First-principles data

Compound & Symmetry & Case & Functional & Donor depth below E$_{c}$ [eV] & E$_{A}$ − E$_{V}$ [eV] & Energy separation between the deepest defect level and the nearest band edge [eV] \\
\hline
Y3AlO6 & Cmc21 & interstitial Au & r2SCAN, against HSE06's band edges & 2.46 & 3.61 & 2.46 \\